- TiRu2 (Fd-3m): r2SCAN mean atomic volume 15 Å^3/atom